SiH2(NHtBu)2 adsorbed on amorphous SiO2 with 4.1 OH per nm², molecularly adsorbed at 0.69 per nm²
functional: r²SCAN+rVV10
remark: one small patch, and a learned potential made the glass; the surface is metastable, as it has a lower form
substrate deformation energy E$_{def}$,sub: 0.16 eV
E$_{def}$(adsorbate): 0.15 eV
adsorbate-surface interaction energy E$_{int}$ at the adsorbed geometry: -1.53 eV
non-local van der Waals contribution to the adsorption energy: -0.63 eV

HBr adsorbed on bare Cu(100), coverage 0.99 per nm², intact
functional: r²SCAN+rVV10
remark: at best metastable, as a reacted form is lower in r2SCAN+rVV10
substrate deformation energy E$_{def}$,sub: 0.00 eV
E$_{def}$(adsorbate): 0.01 eV
adsorbate-surface interaction energy E$_{int}$ at the adsorbed geometry: -0.31 eV
non-local van der Waals contribution to the adsorption energy: -0.16 eV
change in vibrational zero-point energy (ZPE) due to adsorption: 0.01 eV
highest harmonic vibrational frequency of the adsorbate: 2439 cm-1